DFT results

Within ωB97M-V/C-PCM//B3LYP-D4, water attack on cluster-modeled SiO₂ (Si(OSiH₃)(OH)₂-OSiH₃) with Si-O bond rupture in aqueous solution (associative route in pure H₂O, 3 explicit waters in addition to the reactants) (remark: this method missed its lab check; the change with temperature is unreliable) is found to have a log10 of the Eyring rate per bond in s⁻¹ (80 °C, in pure water) of -3.0 and a log10 of the Eyring rate per bond in s⁻¹ (160 °C, in pure water) of -2.0. a vertical heterostructure of bottom MoSe₂ (AbA), middle WSe₂ (BcB) and top MoSe₂ (AbA) monolayers (sites labeled bottom to top, uppercase for anions and lowercase for cations, strained to the same lattice parameter) was studied in HSE06-D3(BJ) on r²SCAN+rVV10 geometries (remark: not checked against measurements), where its electrostatic potential step (vacuum above minus below) equals 0.0 mV and its out-of-plane 2D polarization (positive upward) equals 0.000 pC/m. Within r²SCAN+rVV10//rev-vdW-DF2, MoI₂/Mo(111) (remark: the same calculation in rev-vdW-DF2 missed its lab check) is found to have a formation energy (against Mo(s), HI(g) and H2(g)) of -5.48 eV. the dissociative attachment process e + C₂H₅I → H⁻ + CH₃CHI in the gas phase (parent molecule: iodoethane) was studied in CCSD(T)//ωB97X-D3(BJ) (remark: not checked against measurements), where its thermochemical threshold energy at 0 K equals 3.45 eV. Within LDA on r²SCAN+rVV10 geometries, Mg dopant on the Al sublattice at the (213̄0)-plane 180° domain wall in wurtzite AlN (inversion domain boundary (IDB*) stepping via migration of its kinks, kink spacing 2½ cells, +2% biaxial strain normal to the polar axis, q = -1, 82 Å² of wall per defect) (remark: not checked against measurements) is found to have a barrier for the same area of wall without the defect of 0.779 eV. Al on Zn's site next to a vacancy of Zn in InGaZnO4 [P2/m] (Ga and Zn ordered in rows, charge 0, spin 1/2, about C1 symmetry, nucleus: Ga with 5 O at 1.87 to 2.17 Å, 1.9 Å from the atom with the most spin) was studied in r²SCAN on HSE06 geometries (remark: this charge is never the stable one; the isotropic part lacks core polarization; in a test radical the isotropic part was over 25% off the all-electron value), where its isotropic ⁶⁹Ga hyperfine coupling a equals -99.5 MHz and its axial ⁶⁹Ga hyperfine coupling b (A∥ = a + 2b) equals -1.36 MHz. adsorbed cyclo-C(O)CH₂CHCHCHCHCHCH on the (111) surface of copper was studied in detailed balance with unit sticking on r²SCAN+rVV10//rev-vdW-DF2 (remark: the same calculation in rev-vdW-DF2 missed its lab check on binding energies), where its log10 of the desorption rate constant in s⁻¹ (200 °C) equals -1.7, its log10 of the desorption rate constant in s⁻¹ (300 °C) equals 1.8 and its log10 of the desorption rate constant in s⁻¹ (400 °C) equals 4.2. LaRh2B2C [I4/mmm] (r2SCAN structure) was studied in DFT-HSE06, where its product ρλ of resistivity and mean free path (constant mean free path, along a) equals 13.3 ×10⁻¹⁶ Ω m², its product ρλ of resistivity and mean free path (constant mean free path, along c) equals 20.1 ×10⁻¹⁶ Ω m² and its product ρλ of resistivity and mean free path (constant mean free path, from the conductivity's mean over directions) equals 15.0 ×10⁻¹⁶ Ω m². Within HSE06-D3//r²SCAN+rVV10, WCl₆ adsorbed on monolayer MoS₂ (freestanding) (adsorbed as the whole molecule, 0.72 per square nanometre) (remark: not checked against measurements) is found to have an adsorption energy (negative if bound) of -0.84 eV. the adsorbed Ta(NH₂)I₄ species on the N-terminated (101̄1) facet of ε-phase TaN was studied in r²SCAN+rVV10//rev-vdW-DF2 (remark: the same calculation in rev-vdW-DF2 missed its lab check; some starts fell apart, so it may be short-lived), where its formation energy (against Ta(s), HI(g), NH3(g) and H2(g)) equals -9.67 eV. Within BEEF-vdW on rescaled rev-vdW-DF2 geometries, substitutional Ti at the Ru site 4.2 Å below the Al/Ru-terminated RuAl(110) surface (remark: the same calculation in rev-vdW-DF2 missed its lab check on pure metals) is found to have a substitution energy (Ti taken from solid Ti, Ru returned to solid Ru) of -0.01 eV. Migration of the W interstitial in 4H-SiC (path: the lowest for long-range travel within one plane, charge 0) was studied in DFT-r2SCAN (remark: a rival form or path lies close; not checked against measurements), where its migration barrier at a hydrostatic volume change of -1.5% equals 3.068 eV, its migration barrier at a hydrostatic volume change of +1.5% equals 2.806 eV, its migration barrier at -2% biaxial strain in the (001) plane equals 2.770 eV, its migration barrier at +2% biaxial strain in the (001) plane equals 3.005 eV, its migration barrier at -1% strain under uniaxial stress along [100] in the most favourable orientation equals 2.833 eV and its migration barrier at +1% strain under uniaxial stress along [100] in the most favourable orientation equals 2.883 eV.